Calculated properties

- LiN3 (R-3m), (11-20) slab, 6.5-Å-thick slab: sX-LDA (remark: doubtful: it includes the strain energy of another functional's geometry) surface energy 0.19 J/m²
- BaSr2RhO5 (Immm), (010) surface, 11.9 Å film: r2SCAN+D3(BJ)-ATM surface energy 1.57 J/m²
- Y2OS2 (P21/c), (001) surface, 6.7 Å film: GGA-PBEsol surface energy 0.86 J/m²
- TaPt2 (Immm), (001) slab, 12.7-Å-thick slab: GGA-PBEsol surface energy 2.63 J/m²
- WMo2Ge6 (Immm), (010) slab, 12.3-Å-thick slab: PET-OMat-S (machine-learned potential) surface energy 1.27 J/m²
- Ag3Te2 (P-421m), (001) slab, 20.5-Å-thick slab: HSE06 (remark: doubtful: it includes the strain energy of another functional's geometry) surface energy 0.21 J/m²
- VNi3 (P63/mmc), (0001) slab, 8.2-Å-thick slab: r²SCAN surface energy 2.38 J/m²
- TaSiP (P4/nmm), (100) slab, 8.5-Å-thick slab: GGA-PBEsol surface energy 2.24 J/m²
- Nb4VIr5 (P4/mmm), (110) surface, 4.0 Å film: rev-vdW-DF2 (remark: doubtful: it includes the strain energy of another functional's geometry) surface energy 2.99 J/m²
- Ti4Mo3 (Cm), (010) slab, 7.9-Å-thick slab: PET-MAD-S 1.6 (machine-learned potential) surface energy 2.65 J/m²
- Ta4Mo5 (I4/mmm), (110) slab, 13.6-Å-thick slab: MS0 (remark: doubtful: it includes the strain energy of another functional's geometry) surface energy 2.84 J/m²
- Sn3AsTe2 (I4/mmm), (110) surface, 6.1 Å film: LDA surface energy 0.26 J/m²
- YAgS2 (P3m1), (11-20) slab, 6.0-Å-thick slab: r2SCAN+D3(BJ)-ATM surface energy 0.83 J/m²
- Mg2ScSn3 (Cmmm), (100) surface, 9.0 Å film: LDA (remark: doubtful: it includes the strain energy of another functional's geometry) surface energy 0.83 J/m²
- Nb2MoGe6 (C222), (001) slab, 20.1-Å-thick slab: r²SCAN surface energy 1.65 J/m²
- Mg6InGa5 (C2/m), (010) slab, 19.3-Å-thick slab: GGA-PBEsol surface energy 0.79 J/m²
- Ca3NiIn3Ge2 (P-62m), (10-10) slab, 18.9-Å-thick slab: HSE06 (remark: doubtful: it includes the strain energy of another functional's geometry) surface energy 0.97 J/m²
- CaMg5Cu2 (Immm), (010) slab, 12.3-Å-thick slab: HSE06 (remark: doubtful: it includes the strain energy of another functional's geometry) surface energy 0.79 J/m²
- Na2PdH6 (Fm-3m), (111) slab, 4.2-Å-thick slab: GGA-PBEsol surface energy 0.19 J/m²
- KAuI4 (P21/c), (001) slab, 20.3-Å-thick slab: PET-OMAD-S (machine-learned potential) surface energy 0.11 J/m²
- MgRh2Ni (I-4m2), (100) slab, 3.7-Å-thick slab: SevenNet-l3i5 (machine-learned potential) surface energy 1.39 J/m²
- TaIrO4 (C2/m), (100) slab, 11.9-Å-thick slab: r2SCAN+D3(BJ)-ATM surface energy 1.71 J/m²
- Cs2LiFeCl6 (Fm-3m), (110) slab, 14.1-Å-thick slab: r²SCAN (remark: not the ground state) surface energy 0.20 J/m²
- ScTa4Fe5 (P4/mmm), (110) slab, 8.6-Å-thick slab: PET-OMat-S (machine-learned potential) surface energy 2.18 J/m²
- RhNiP (P-62m), (10-10) surface, 20.4 Å film: r²SCAN surface energy 1.65 J/m²
- ordered FeGa0.2Al0.8 (P4/mmm), (110) slab, 4.0-Å-thick slab: MACE-MPA-0 (machine-learned potential) surface energy 1.47 J/m²
- Mg3MoN4 (C2/m), (100) slab, 9.0-Å-thick slab: SevenNet-l3i5+D3(BJ) (machine-learned potential) surface energy 0.78 J/m²
- IrSnTe4 (C2/m), (010) slab, 4.1-Å-thick slab: r²SCAN (remark: doubtful: it includes the strain energy of another functional's geometry) surface energy 0.46 J/m²
- In4GaAs3Sb2 (Cm), (010) slab, 8.7-Å-thick slab: SOGGA (remark: doubtful: it includes the strain energy of another functional's geometry) surface energy 0.48 J/m²
- Y2Ni2Ga (Immm), (010) slab, 7.9-Å-thick slab: GGA-PBEsol surface energy 1.51 J/m²
- PtAg3 (Pm-3m), (311) slab, 7.3-Å-thick slab: EAM (force field) surface energy 1.43 J/m²
- Pd6AgZn2 (Fmmm), (010) slab, 10.9-Å-thick slab: HSE06 (remark: doubtful: it includes the strain energy of another functional's geometry) surface energy 1.39 J/m²